Crystal & Case & Functional & Remark & Quadrupole coupling C_Q of ⁶⁷Zn [MHz] \\
\hline
a-InGaZnO$_{4}$ (cooling rate 270 K/ps) & Zn atom (bonded to 4 O; 2.81 Å from the defect) at an O vacancy (charge +2; the missing O was bonded to 2 In and 1 Ga; nearest metals In at 2.6 Å, In at 2.6 Å, Zn at 2.8 Å, In at 2.9 Å and Ga at 3.1 Å) & LAK on r²SCAN geometries & such values missed their lab check; a learned potential made the glass & 23.4 \\